First-principles data

Within PET-OMat-S (machine-learned potential), Mn2SeTe in P-6m2 is found to have an elastic constant C44 of 21.29 GPa.
Within r²SCAN, tetragonal lanthanum scandium aluminum oxide LaScAl2O6 in I-42m is found to have an energy of formation of -3.5 eV per atom.